Calculated properties

## the reaction SiI* → I* + Si* on Si-terminated tetragonal WSi2(112)
r2SCAN+rVV10//rev-vdW-DF2 results
remark: not checked against measurements
reaction energy (each species adsorbed separately): -0.50 eV

## single N atom adsorbed on a suspended 2H-WS2 monolayer
r2SCAN+rVV10 results
remark: the same atoms are lower as another defect; such values missed their lab check
transition level above valence band (+1/0): 0.14 eV
transition level below conduction band (+1/0): 1.83 eV
transition level relative to the vacuum level (+1/0): -5.81 eV
transition level above valence band (0/-1): 1.34 eV
transition level below conduction band (0/-1): 0.63 eV
transition level relative to the vacuum level (0/-1): -4.61 eV

## iridium adatom on Ir(111) with preadsorbed iodine at an areal density of 5.8 I atoms/nm², supercell area of 1.03 nm²
optB88-vdW//rev-vdW-DF2 results
remark: the same calculation in rev-vdW-DF2 missed its lab check on clean surfaces
formation energy (against Ir(s)): 0.72 eV
change in adsorption energy from the clean surface (positive if weaker): -1.02 eV

## Zn substitution for Ni at the (110) TB in MnP-type NiSi, one segregated atom for every 0.68 nm² of boundary
RPBE results
remark: not checked against measurements
segregation energy from a substitutional site in bulk NiSi (negative if bound) (most stable site): -0.50 eV

## hydroxylated (101) surface of α-cristobalite SiO2, 4.9 OH nm⁻², all single silanols, reaction Al-O-H* + HfCl4 → Al-O-HfCl3* + HCl (next cycle's ligand exchange; following O-H* + AlMe3 → O-AlMe2* + CH4 and then O-AlMe2* + H2O → O-AlMe(OH)* + CH4 and then O-AlMe(OH)* + H2O → O-Al(OH)2* + CH4; the grafted Al is bonded to one O and one OH of the surface), 1.63 nm² supercell
transition-state theory on RPBE//r2SCAN+rVV10 results
remark: r2SCAN+rVV10 missed its lab check on barriers; the products lie above the transition state
log10 of the rate constant of crossing the barrier in s⁻¹ (from the adsorbed state, 100 °C): 2.1
log10 of the rate constant of crossing the barrier in s⁻¹ (from the adsorbed state, 200 °C): 4.5
log10 of the rate constant of crossing the barrier in s⁻¹ (from the adsorbed state, 300 °C): 6.1
log10 of the rate constant of crossing the barrier in s⁻¹ (from the adsorbed state, 400 °C): 7.2

## fully strained Si0.5Ge0.5(001)-(2×1) on the Si lattice, H-covered, in-plane strain −2.0%, reaction H* + H* → H2(g) (recombinative desorption) at the two atoms of one dimer (Si-H and Ge-H), 2.36 nm² supercell
RPBE//r2SCAN+rVV10 results
remark: r2SCAN+rVV10 missed its lab check on barriers; a higher saddle may lie on the way; one random arrangement of the alloy; other bonds change too; the surface rearranged as it relaxed
activation barrier: 2.01 eV
reverse barrier (from the adsorbed products): 0.73 eV

## beta-silicon nitride in P63/m, no. 176, gallium dopant on a silicon site, charge 0, spin 1/2, about Cs symmetry, nucleus: Ga with 4 N at 1.85 to 1.95 Å, part of the defect, 1.95 Å from the atom with the most spin
r2SCAN on HSE06 geometries results
quadrupole coupling eQVzz/h of ⁶⁹Ga: 23.1 MHz
net spin on the atom (in its Voronoi cell): -0.005 electrons

## gaseous ScF⁻, doublet, anion of: scandium monofluoride
ωB97X-D3(BJ) results
Sc-F distance: 1.913 Å

## shorted FeCAP made of (001)-oriented Pca21 Hf0.5Zr0.5O2 and (0001)-oriented, boron-terminated TiB2 electrodes, 8 cation layers thick, ordered alloy, AlB2-type TiB2 strained to match the film, abrupt interfaces, single domain, polarization relative to cubic fluorite
RPBE on r2SCAN+rVV10 geometries results
remark: not checked against measurements
out-of-plane electric field in the film (negative if it opposes the polarization): 3.4 MV/cm

## hexagonal aluminum nitride in P63mc, no. 186, substitutional Zr on the Al site at the (10-10) IDB*, charge state +1
HSE06 on r2SCAN geometries results
remark: not checked against measurements
segregation energy (on the site nearest the fault plane, negative if bound): -0.022 eV
segregation energy (on the lowest site near the fault, negative if bound): -0.029 eV

## electron-induced dipolar dissociation of gaseous SnH3(CF3) into H⁻ and SnH2(CF3)⁺
CCSD(T)//ωB97X-D3(BJ) results
remark: not checked against measurements
thermochemical threshold energy at 0 K: 10.57 eV

## pristine NiAl(110), N atom (bonded to 2 Ni and 3 Al of the surface) of adsorbed atomic N, adsorption density 1.08 nm⁻²
PBEsol ΔSCF on r2SCAN+rVV10 geometries results
remark: its lab check passed, but had no case like this; a bond of the surface opens
core-level N 1s binding energy (from the Fermi level, calibrated to one measured line): 396.97 eV

## CH3Cl adsorbed at the (011) face of IrSi with Si termination (axis convention b < a < c)
optB88-vdW//rev-vdW-DF2 results
remark: the same calculation in rev-vdW-DF2 missed its lab check
adsorption energy (negative if bound): -0.49 eV
formation energy (against CH4(g), HCl(g) and H2(g)): 0.33 eV

## dissociative attachment of a free electron to SnFBr (gas phase, products SnF⁻ and Br)
ωB97M-V//ωB97X-D3(BJ) results
remark: not checked against measurements
thermochemical threshold energy at 0 K: 2.33 eV

## the reaction Ta(NH)Cl5* → Ta(NH)Cl4* + Cl* on N-terminated ε-TaN(10-11)
r2SCAN+rVV10//rev-vdW-DF2 results
remark: this method puts whole depositions too far uphill; a bond is so stretched that an adsorbate may be little more than its pieces
reaction energy (each species adsorbed separately): -2.53 eV

## gas-phase dissociative ionization e⁻ + AlMe(OH2) → AlMe + H2O⁺ + 2 e⁻
CCSD(T)//ωB97X-D3(BJ) results
remark: not checked against measurements
thermochemical threshold energy at 0 K: 12.82 eV

## isolated neutral W–Bi atom pair, ΔE = E_pair − ΣE_atom, lowest electronic state identified
scalar-relativistic MP2 results
remark: not checked against measurements
interaction energy (1 Å apart): 358.0 eV
interaction energy (1.1 Å apart): 230.7 eV

## InGaZnO4 (amorphous, quench rate = 270 K/ps), Ga atom (bonded to 4 O; 3.47 Å from the defect) at an O vacancy (charge +2; the missing O was bonded to 2 In and 1 Ga; nearest metals Ga at 1.9 Å, In at 2.4 Å, In at 2.6 Å, Ga at 3.5 Å and Ga at 3.5 Å)
DFT-r2SCAN results
remark: not checked against measurements; a learned potential made the glass; without the cell's charged background, about 0.2 eV higher per unit of positive charge; with the core hole its sign may differ
initial-state Ga 1s binding-energy shift (relative to its element's mean in the defect-free film): 0.53 eV
initial-state Ga 1s binding-energy shift (relative to the same atom without the defect): 0.28 eV

## *CH2CC → *CHCC + *H on RuAl(100) (Al-terminated)
harmonic transition-state theory on rev-vdW-DF2 results
remark: this method missed its lab check on barriers
log10 of the forward rate constant in s⁻¹ (200 °C): 0.9
log10 of the forward rate constant in s⁻¹ (300 °C): 3.2
log10 of the forward rate constant in s⁻¹ (400 °C): 4.8
log10 of the backward rate constant in s⁻¹ (300 °C, per site at unit coverages): 5.2

## a Si vacancy with added 2 H near the interface of SiO2 on Si(001) (model 3), 3.4 Å into the Si from interface 1
DFT-HSE06 results
remark: one site in one model
net spin moment (charge state -1): 1 μB
largest Hirshfeld spin of one atom, on Si (charge state -1): 0.26 μB

## clean Cu(111) vs. SiOCH modelled as methylated a-SiO2 with 2.8 Si-CH3/nm² and 1.4 OH/nm², initial uptake of HfCl4 after the inhibitor (dimethylamino)trimethylsilane (100 Pa; a full layer wherever it stays), gas-phase precursor at a pressure of 10 Pa
transition-state theory on r2SCAN+rVV10 (no better than guessing on published processes) results
remark: this method missed its lab check on sticking probabilities; first steps on ideal surfaces, not a film's selectivity; one patch of a glass that a learned potential made; the limits are for a further step that takes 1 s or no time; the slab may have a lower form; this approach missed its lab check on selectivity
lower limit of log10 of the uptake rate on Cu(111) over that on SiOCH (150 °C): 3.3
lower limit of log10 of the uptake rate on Cu(111) over that on SiOCH (250 °C): 0.3
lower limit of log10 of the uptake rate on Cu(111) over that on SiOCH (350 °C): -1.7
upper limit of log10 of the uptake rate on Cu(111) over that on SiOCH (150 °C): 6.3
upper limit of log10 of the uptake rate on Cu(111) over that on SiOCH (250 °C): 5.8
upper limit of log10 of the uptake rate on Cu(111) over that on SiOCH (350 °C): 5.5

## the reaction CH2CHCH2* → CH2CHCH* + H* on Al/Co-terminated CoAl(110)
RPBE//rev-vdW-DF2 results
activation barrier from the adsorbed reactant: 0.68 eV

## cubic palladium in Fm-3m, no. 225, coherent twin interface on the (111) plane
RPBE on r2SCAN geometries results
remark: not checked against measurements
fault energy: 62.0 mJ/m²

## In-Zn-O in the amorphous phase (In:Zn at. ratio 1:2), O atom (bonded to 1 In and 3 Zn at 1.97 to 2.07 Å), melt-quench model no. 2, without defects
LAK on r2SCAN geometries results
remark: such values missed their lab check; a learned potential made the glass
quadrupole coupling C_Q of ¹⁷O: -1.11 MHz